Calculated properties

compound; symmetry; functional; enthalpy of formation [eV/atom]
monoclinic W3NbCN3; #8; DFT (PBEsol); -0.58